{"compound": "GaTaOCl4", "space_group": "C2", "system": "sheet, 2-layer", "method": "DFT-PBEsol", "calculated direct gap E_g,dir [eV]": 2.290}
{"compound": "PbGe2F6", "space_group": "C2/m", "method": "r2SCAN+rVV10", "calculated direct gap E_g,dir [eV]": 3.834}
{"compound": "silicon (Si)", "space_group": "P21/m", "system": "(010)-oriented surface, H-passivated thin film, t = 5.8 Å", "method": "r2SCAN+rVV10", "calculated direct gap E_g,dir [eV]": 2.643, "measured": "bulk Si (Fd-3m): smallest direct gap 3.34 eV (at zone centre)"}
{"compound": "LiNaO2", "space_group": "P63/mmc", "system": "(11-20)-oriented surface, 6.6 Å slab", "method": "WC", "calculated direct gap E_g,dir [eV]": 1.858}